DFT results

[GGA-PBEsol] (20-25) TB in WC (WC type) (remark: not checked against measurements; a lower structure may exist): σ_GB (grain boundary energy) = 2.918 J m⁻²
[harmonic transition-state theory on r2SCAN+rVV10//rev-vdW-DF2] elementary step H* + Ti(CH₃CH(CH₂)CH₃)I3* → CH₃CH(CH₃)CH₃* + TiI₃* on Al₃Ti(110) (Al termination) (remark: the same calculation in rev-vdW-DF2 missed its lab check on barriers; the path may rise further; only an estimate, as no saddle converged): base-10 logarithm of the per-site reverse rate constant in s⁻¹ at 300 °C and unit coverages = -0.4